DFT results

formula, symmetry, method, volume [Å³ per atom]
Pd3CuGe2, No. 72, r²SCAN, 14.9